{"formula": "trigonal lithium cerium copper phosphide (LiCeCu2P2)", "sg": "P-3m1, no. 164", "case": "(11-20) surface plane, 4.0 Å film", "xc": "optPBE-vdW", "CBM depth below vacuum [eV]": 3.3}
{"formula": "rhombohedral AgSr2O2Br(11-20)", "sg": "R-3m, no. 166", "case": "8.0 Å film", "xc": "optB86b-vdW", "CBM depth below vacuum [eV]": 2.2}